- AuCu3 in Pmmm, No. 47, gold-site lithium, substituted fraction x = 1/8: BEEF-vdW (remark: doubtful: it includes the strain energy of another functional's geometry) substitution energy -0.5 eV
- Mg4ZrNb3N8 in R-3m, neutral Nb vacancy, 32-atom cell, from the pure elements: r²SCAN+SOC (remark: doubtful: it includes the strain energy of another functional's geometry) ΔEf 4.6 eV